| formula | symmetry | system | method | work function [eV] | lab value |
|---|---|---|---|---|---|
| (100)-oriented Bi2Ni surface | C2/m | terminated by Bi over Bi and Ni | r²SCAN | 3.99 | - |
| (0001)-oriented ZnPdEr surface | P-62m | terminated by Er3Pd over Pd2Zn3 | r²SCAN | 3.36 | - |
| (001)-oriented AlFe surface | P4/mmm | terminated by Fe over Al | r²SCAN | 3.74 | - |
| (10-11)-oriented CuIrNi2Sc4 surface | R-3m | terminated by Cu over Sc | r²SCAN | 3.53 | - |
| (201)-oriented InNi2Y2 surface | P4/mbm | terminated by Ni over Y | r²SCAN | 3.53 | - |
| (10-11)-oriented Ti5C4N surface | R-3m | terminated by a half-occupied layer of Ti over C, Ti, C, Ti, C, Ti and C | r²SCAN | 3.66 | - |
| (10-11)-oriented In2Pd4YSr surface | P-6m2 | terminated by Pd over Pd | r²SCAN | 4.12 | - |
| (100)-oriented type-I clathrate Na4Si23 surface | - | terminated by 2 Si over 4 Si | r²SCAN | 4.15 | - |
| (101)-oriented NiLa3Si3 surface | Imm2 | terminated by La over Ni | r²SCAN | 2.75 | - |
| (110)-oriented α-Ga5Fe6 surface | - | terminated by FeGa over Fe | r²SCAN | 4.23 | - |
| (11-23)-oriented Ir3LaSi7 surface | R-3c | terminated by Si over 2 Si | r²SCAN | 4.54 | - |
| (410)-oriented ZnSrSb2 surface | Pnma | terminated by ZnSb over Sr | r²SCAN+rVV10 | 3.83 | - |
| (001)-oriented W2Sr2N5 surface | C2/m | terminated by N over Sr | r²SCAN | 1.96 | - |
| (311)-oriented Ir5Sc2SiB2 surface | P4/mbm | terminated by B over ScIr | r²SCAN | 4.49 | - |
| (100)-oriented Ir3Fe surface | Pm-3m | terminated by 2 Ir over FeIr | r²SCAN | 5.31 | - |
| (110)-oriented ullmannite NiSbS surface | - | terminated by S over Ni | r²SCAN | 5.06 | - |
| (100)-oriented Ti2Si surface | I4/mcm | terminated by Ti over Si | r²SCAN | 2.94 | - |
| (01-12)-oriented Pd6Te surface | R-3m | terminated by Pd over Pd, Pd and Te | r²SCAN | 4.65 | - |
| (001)-oriented In4IrNiBa2 surface | Amm2 | terminated by Ba over 2 In | r²SCAN | 2.00 | - |
| Li2BaMg2Si2 | R-3m | (0001) surface, ending in half a plane of Ba over Si | r²SCAN | 1.42 | - |
| (101)-oriented Nb2Sr3O7 surface | I4/mmm | terminated by a half-occupied layer of Sr over O, Sr and O | r²SCAN | 2.12 | - |
| Ca5AuZn2 | I4/mcm | (110) surface, ending in 2 Ca over Ca2Au2 | r²SCAN | 2.93 | - |
| (010)-oriented Cd3Tm surface | Cmcm | terminated by 2 Cd over Tm | r²SCAN | 3.99 | - |
| (010)-oriented perovskite TiGdO3 surface | - | terminated by GdO over O | r²SCAN | 3.06 | - |
| (10-1)-oriented Sc6Se2S3 surface | C2/m | terminated by Sc6Se2S3 over Sc6Se2S3 | r²SCAN | 2.90 | - |
| hexagonal-diamond Ge | P63/mmc | (10-11) surface, ending in half a plane of Ge over Ge | r²SCAN | 4.53 | Ge (cubic, Fd-3m): work function 4.8 eV (300 K) |
| Nb6InSb | Pm-3 | (100) surface, ending in half a plane of Nb2Sb over Nb | r²SCAN | 4.05 | - |
| Zr3Cr2Ga6 | Pmmn | (001) surface, ending in 2 Ga over 2 Zr, 2 Ga and Zr | r²SCAN | 3.85 | - |
| (001)-oriented AlAuPt2 surface | P4/mmm | terminated by Pt over Al | r²SCAN | 5.37 | - |
| (110)-oriented Al4Ba7Sb9 surface | Pmmn | terminated by Al over Sb | r²SCAN+rVV10 | 4.25 | - |
| (0001)-oriented Al2Li3 surface | R-3m | terminated by Li over Al | r²SCAN | 2.67 | - |
| (112)-oriented CoFe7 surface | C2/m | terminated by CoFe7 over CoFe7 | r²SCAN | 4.90 | - |